{"compound": "ZnSnP₂", "space_group": "P4̄m2", "system": "(001) plane strained biaxially by +0.8%", "method": "HSE06", "calculated band gap [eV]": 1.31, "lab value": "unstrained ZnSnP2 (I-42d): band gap 1.66 eV"}
{"compound": "NbNi₂Zn", "space_group": "P4/mmm", "method": "LDA", "density of states within about 0.2 eV of the Fermi level [states/eV per atom]": 0.545, "mean Fermi velocity [10⁵ m/s]": 4.338}
{"compound": "Ta2Co", "space_group": "I4/mcm", "method": "HSE06", "density of states within about 0.4 eV of the Fermi level [states/eV per atom]": 0.645, "highest zone-centre vibration of the computed cell [cm⁻¹]": 328.7}
{"compound": "SrCa₂NP", "space_group": "P4/mmm", "method": "r²SCAN", "formation energy [eV per atom]": -1.13}
{"compound": "Li₃Tl", "space_group": "Fm3̄m", "method": "SOGGA", "lowest optical phonon at the zone centre (negative if imaginary) [cm⁻¹]": 193.1}
{"compound": "K₃H₂F", "space_group": "I4/mmm", "method": "PBEsol", "mean electronic relative permittivity": 2.545, "long-wavelength refractive index (mean over directions)": 1.595, "birefringence (extraordinary less ordinary index)": -0.013}
{"compound": "TiAl", "space_group": "Pmma", "method": "PBEsol", "transverse speed of sound in a polycrystal [km/s]": 4.158, "elastic Debye temperature [K]": 548.9}
{"compound": "B₃N₂P", "space_group": "I4̄m2", "system": "-1.6% uniaxial deformation along [110]", "method": "PBEsol on HSE06 bands + SOC", "remark": "doubtful", "hole mobility at 300 K (along the stress) [cm²/(V s)]": 189.6}